Simulation summary

Zr₆C₃O₂N in C2/m; r2SCAN meta-GGA (remark: metallic, and in good metals electrons carry most of the heat); bulk modulus divided by modulus of rigidity: 1.57; compressional wave velocity: 7.72 km s⁻¹; v_t: 4.53 km s⁻¹; Debye sound velocity v_D: 5.02 km s⁻¹; Debye temp.: 642 K; minimum lattice contribution to the thermal conductivity: 1.7 W/(m K)
BaIn₂Ga₄ intermetallic in Immm; r2SCAN meta-GGA; Re ε_r at 633 nm wavelength: -3.7; imaginary part of the dielectric function at 633 nm: 34
Ni2Al in Pnma; r2SCAN meta-GGA; volume-normalized absorption cross section of a small nanosphere in water (400–700 nm): 23 μm²/μm³; volume-normalized absorption cross section of a small nanosphere in water (700–1350 nm): 4.3 μm²/μm³
barium lanthanum sulfide BaLa₅S₈ in I-4; r2SCAN meta-GGA; ε_2^inter(3 eV): 1.6; ε_2^inter(5 eV): 8.5
CaBeZr2N4 in Cmcm; r²SCAN shifted to the HSE06 gap; long-wavelength refractive index: 2.72; optical dielectric constant: 7.39; refractive index n (λ = 589 nm): 3.07; zero-frequency electronic birefringence Δn(0): 0.133; birefringence Δn at 589 nm: 0.476; E_onset (direct absorption, α = 1/μm): 2.16 eV
Sc₄Ni₂RuGa intermetallic in R-3m; r2SCAN meta-GGA; bulk modulus B: 112 GPa
K₂Pt(CN)₄I₂ in P2₁/c; r²SCAN shifted to the HSE06 gap; theoretical absorption onset energy minus bandgap: 0.62 eV; E_onset (direct absorption, α = 10/μm): 3.00 eV; direct contribution to the absorption coefficient at 589 nm: 0.00 per μm; ideal PCE at 0.5 μm absorber thickness (direct transitions only): 4.5 %
hafnium palladium phosphide HfPdP in P-62m; r2SCAN meta-GGA; stiffness matrix element C11: 263 GPa; stiffness matrix element C12: 137 GPa; stiffness matrix element C13: 128 GPa; stiffness matrix element C33: 252 GPa; stiffness matrix element C44: 85.1 GPa
C14H14ClNO2S in P-1; r²SCAN+rVV10; electron DOS mass m_de: 3.1 m0; conduction band effective density of states N_c at 300 K: 1.4e+20 cm^-3; splitting between the lowest and second-lowest conduction bands: 0.11 eV; effective mass of a hole (m*_h): 11 m0; hole density-of-states effective mass: 7.0 m0; N_V (300 K): 4.7e+20 cm^-3
BiN₂F₃ in P2₁/m; r²SCAN shifted to the HSE06 gap with spin–orbit coupling; E_onset (direct absorption, α = 1/μm): 5.76 eV; theoretical absorption onset energy minus bandgap: 0.07 eV; E_onset (direct absorption, α = 10/μm): 5.76 eV; direct contribution to the absorption coefficient at 589 nm: 0.00 per μm; ideal PCE at 0.5 μm absorber thickness (direct transitions only): 0.0 %
sodium thallium bromide Na₂Tl₃Br₅ in C2/m; r²SCAN+rVV10; cell volume per atom: 31 A^3/atom
C₄H₁₂N₂O₁₀Se₂V₂ in P2₁/c; r²SCAN+rVV10; effective mass of electrons: 15.00 m0